Formula  System  Method  Remark  Lower bound on the transition state's imaginary frequency [cm-1]
low quartz SiO2(10-10) with 7.6 vicinal silanols per square nanometre  etch step (*O)Si(OH)3 + H2O(g) → *OH + Si(OH)4(g) (H2O breaking the last Si-O back bond, with a neighbouring group of the surface as the proton's relay; once the site has reacted with 2 H2O), simulation cell of 1.31 nm²  r2SCAN+rVV10  -  258
Si(001)-2×1 topped by a layer of Ge and otherwise clean  reaction BCl* → B* + Cl* (decomposition of an adsorbed fragment; the group's Cl moves to a surface Ge atom that is two bonds from its site) bridging the two atoms of one dimer (Ge and Ge), in-plane supercell area of 2.36 nm²  r2SCAN+rVV10  the reference surface isn't in its lowest form; so low a frequency is only rough  159
H-terminated Ge(100)-(2×1) (one H per dimer atom)  etch step (*Ge)2(*GeH)Ge(OH) + H2O(g) + NH3(g) → (*Ge)(*GeH)Ge(OH)2 + *GeH + NH3(g) (H2O breaking the Ge-Ge back bond, with NH3 as the proton's relay), simulation cell of 1.28 nm²  r2SCAN+rVV10  -  769